Simulation summary

Zn2Sn2Se3Te (Cm); LDA; ΔEf: -0.35 eV atom⁻¹
tetragonal MoPtNi2 (I-4m2, no. 119); BEEF-vdW; ΔEf: -0.16 eV atom⁻¹